the gas-phase reaction PHCl2 → PCl2 + H was studied in CCSD(T)//PBE0-D3(BJ), where its bond dissociation enthalpy (BDE) at 298 K equals 303.1 kJ/mol. A surface Ti atom (bonded to 6 Si, and to N of the adsorbate; 0.1 Å below the adsorbate-free surface's top heavy atom) beside adsorbed atomic N on bare (001) surface of C54-TiSi2 (0.64 nm⁻² coverage) was studied in r2SCAN ΔSCF on r2SCAN+rVV10 geometries (remark: its lab check passed, but had no case like this; the thin slab distorts; the surface is metastable, as it has a lower form; its calibration, in a metal, may not carry over), where its Ti 2p3/2 binding energy (referenced to the Fermi level, calibrated to one measured line) equals 453.88 eV. Interstitial N adjacent to interstitial O in 4H-silicon carbide (4H polytype, charge state 0, S = 1/2, approximately Cs symmetry) was studied in PBEsol on HSE06 geometries (remark: this charge is never the stable one), where its net unpaired spin on all carbon atoms combined equals 0.41 electrons, its net unpaired spin on all nitrogen atoms combined equals 0.29 electrons, its net unpaired spin on all oxygen atoms combined equals 0.09 electrons and its net unpaired spin on all silicon atoms combined equals 0.21 electrons. Within HISS, Mg on Si's site in beta-Si3N4 (space group P63/m) (net spin 2 μB at charge 0 and 1 μB at charge -1) (remark: from an extrapolated curve; such barriers missed their lab check, and real ones can be far lower) is found to have a classical barrier for hole capture at charge state -1 (configuration-coordinate diagram) of 0.00 eV and a hole capture barrier from Marcus theory (initial charge state -1) of 0.00 eV. an O vacancy in a stack of monoclinic HfO2(010) between TiN(001) electrodes with 3.7 more O per nm² (4.7 Å from the electrode's outer plane at interface 1, in the monoclinic HfO2, at a site bonded to 3 Hf, 9.4×10¹³ per cm²) was studied in LAK (remark: one site in one model; includes a wider rearrangement of the stack; not checked against measurements), where its formation energy at the Fermi energy of the electrode, using the O2 molecule as the chemical potential reference equals 4.86 eV, its E(O in the electrode on an inner N site, that N displaced towards or into the interface) − E(O at this site) equals 6.13 eV, its reaction energy for O scavenging from this site by an existing N vacancy in the electrode (negative = exothermic) equals 0.67 eV and its interface segregation energy of O from this site, nearer interface (negative if favourable) equals 2.58 eV. Within LDA, polar orthorhombic (Pca21) ZrO2 with Sc on 6.25% of the cation sites and F on 3.12% of the anion sites (stress-free, one quasi-random Zr30Sc2O62F2 cell, uniform polarization reversal with oxygen crossing the cation planes, through Pbcm) (remark: not checked against measurements) is found to have a polarization switching barrier of 125.7 meV per formula unit, an energy of the switched state referenced to the as-built state, dopants staying on the same sites of 0.0 meV per formula unit and a Ps = ΔP/2 along the c axis of 64.6 μC/cm2. An isolated [001] nanowire with a diameter of 0.64 nm, made of dinickel silicide (Ni2Si) (space group #62) (21 atoms per unit cell, composition Ni14Si7, T = 300 K, transport along the wire axis) was studied in r2SCAN (remark: not checked against measurements; gapped, so only thermal carriers conduct and the value is very unsure), where its ballistic conductance equals 1.58 G₀, its ballistic conductance per unit cross-sectional area equals 0.383 ×10¹⁵ S/m², its ratio of ballistic conductance per cross-sectional area to that of the bulk equals 0.634 and its conductivity normalised by its bulk value at the same constant τ equals 0.367. V_O near the SiO2/Si(001) interface, model 2 (5.0 Å into the amorphous SiO2 from interface 1, total charge +1, reaction: Si-H-Si → Si-Si + H on a nearby anion) was studied in HSE06 (remark: one path at one site in one model; not checked against measurements), where its Ea (forward) equals 2.42 eV. Within optB88-vdW//r2SCAN+rVV10, the reaction O-H* + HfCpCl3 → O-HfCl3* + CpH (HfCpCl3 = trichloro(cyclopentadienyl)hafnium) at a full inhibitor layer of (dimethylamino)trimethylsilane (bound by SiMe3(NMe2) + H* → SiC3H9* + C2H7N; 2.8 per nm²) on amorphous SiO2 with 4.1 OH per nm² (1.45 nm² cell) (remark: not checked against measurements; one patch of a glass that a learned potential made; the slab has a lower form) is found to have a reaction energy to the adsorbed products, relative to the separated reactants of 1.32 eV and an energy of the separated products relative to the separated reactants of 0.29 eV. Within r2SCAN, an ordered alloy with Be substituting for 1 of 16 Si atoms in silicon (Si) (space group #227) (charge-neutral Si15Be cell with F-43m symmetry, under [111] uniaxial tensile stress, remaining stresses zero) is found to have an interatomic distance for the most elongated Si–Si neighbor pair under 12.5% tensile strain of 2.556 Å, an interatomic distance for the most elongated Si–Si neighbor pair under 15% tensile strain of 2.620 Å, an interatomic distance for the most elongated Si–Si neighbor pair under 17.5% tensile strain of 2.693 Å, an interatomic distance for the most elongated Si–Si neighbor pair under 20% tensile strain of 2.781 Å, an interatomic distance for the most elongated Si–Si neighbor pair under 22.5% tensile strain of 2.870 Å and an interatomic distance for the most elongated Si–Si neighbor pair under 25% tensile strain of 2.989 Å. Within LAK on r2SCAN geometries, an H atom (of a hydroxyl; nearest O at 0.992 and 1.72 Å; its O has Ga at 1.92 Å (which has 5 O), Zn at 2.07 Å (4 O), In at 2.52 Å (5 O)) at interstitial H (charge +1; as a hydroxyl; nearest metals Zn at 2.3 Å, Ga at 2.4 Å, Zn at 2.7 Å, In at 2.8 Å and Ga at 2.9 Å) in amorphous phase of In-Ga-Zn-O with 3:1:2 cation stoichiometry (remark: such values missed their lab check, which had only other elements; a learned potential made the glass) is found to have a ²H quadrupolar coupling constant (C_Q) of 0.215 MHz and an asymmetry ηQ of the quadrupole coupling tensor of 0.05. Within r2SCAN ΔSCF on r2SCAN+rVV10 geometries, an N atom (bonded to 2 C and Zr; one of 2 alike) of intact adsorbed Zr(NMe2)4 on (2×2) phase of fcc-site O on Ir(111) at 1/4 ML coverage (0.98 nm⁻² coverage) (remark: its lab check passed, but had no case like this) is found to have a N 1s binding energy (referenced to the Fermi level, calibrated to one measured line) of 397.33 eV. An O atom (bonded to 1 In, 1 Ga and 2 Zn; 3.55 Å from the defect) at an O vacancy holding one H (charge +1; as H on metal; the missing O was bonded to 1 In, 1 Ga and 2 Zn; nearest metals Ga at 1.9 Å, Zn at 2.4 Å, Zn at 2.5 Å, In at 2.8 Å and Ga at 3.3 Å) in melt-quenched amorphous InGaZnO4 (quench rate 270 K/ps) was studied in r2SCAN (remark: not checked against measurements; a learned potential made the glass; without the cell's charged background, about 0.2 eV higher per unit of positive charge; with the core hole its sign may differ), where its initial-state ΔBE(O 1s) vs. the O mean in the defect-free film equals 0.37 eV and its initial-state O 1s core-level shift (CLS) from the same atom's binding energy in the pristine structure equals 0.10 eV. the Σ5(210)[001] STGB in fcc Cu was studied in r2SCAN + Landauer transport (remark: this method missed its lab check), where its ASR (area-specific resistance) equals 0.142 fΩ m², its R̄ equals 14.1 % and its specific Landauer conductance (per unit area) equals 0.9937 ×10¹⁵ S/m². the gas-phase reaction NiCl2(PMe3)2 → NiCl2(PMe3) + PMe3 was studied in CCSD(T)//PBE0-D3(BJ) (remark: a ground state's spin is unsure; a large T1 diagnostic), where its bond dissociation enthalpy (BDE) at 298 K equals 171.2 kJ/mol. Within transition-state theory on r2SCAN+rVV10, the reaction Ru(PhEt)(Et-chd) → Ru(PhEt)* + Et-chd (Ru(PhEt)(Et-chd) = (1-ethyl-1,4-cyclohexadiene)(ethylbenzene)ruthenium) on amorphous TiO2 surface bearing 4.1 OH groups per nm² (cell footprint 1.46 nm², gas pressure set to 10 Pa) (remark: this method missed its lab check on sticking probabilities; a higher saddle may lie on the way; a lower path may exist; an upper limit; its electronic state is in doubt; may be too low, as electrons probably enter the slab's coarsely sampled conduction band; one patch of a glass that a learned potential made) is found to have a log10 of the fraction of impinging molecules that react at 250 °C of -6.7.